We ran PBEsol ΔSCF on r2SCAN+rVV10 geometries on a C atom (bonded to H, 2 C and La; one of 15 alike) of intact adsorbed LaCp3 on SiO2(101) (α-cristobalite, single SiOH: 4.9 nm⁻²) (adsorption density 0.61 nm⁻²) (remark: its lab check passed, but had no case like this; less sure, as electrons probably drifted into a level that the hole pulls down) and found that its binding energy E_b of the carbon 1s level with respect to the vacuum level of the surface without adsorbates (calibrated to one measured line) is 289.20 eV.
We ran r2SCAN ΔSCF on r2SCAN+rVV10 geometries on a C atom (bonded to 2 H and 2 C, and to Ru of the surface) of intact adsorbed 3-hexyne on bare Ru(0001) (coverage 0.99 per nm²) (remark: its lab check passed, but had no case like this) and found that its E_B(C 1s) (E_F = 0, calibrated to one experimental line) is 284.84 eV.